First-principles data

Formula, Case, Functional, Remark, Cu 2p3/2 core-level binding energy relative to EF (calibrated against one experimental peak) [eV], Cu 2p3/2 core-level shift with respect to the substrate line [eV], "Cu 2p3/2 core-level shift excluding final-state screening, relative to the same line of the substrate [eV]", "Cu 2p3/2 XPS shift due to final-state effects, measured from the substrate's own peak [eV]"
Cu(100) (clean surface), "surface Cu atom (bonded to H and 8 Cu; level with the adsorbate-free surface's top heavy atom; one of 4 alike) beside reacted HBr (split into Br (on Cu) and H (on Cu)), coverage 0.99 per nm²", r2SCAN ΔSCF on r2SCAN+rVV10 geometries, other products may be lower, 932.64, -0.17, -0.42, 0.25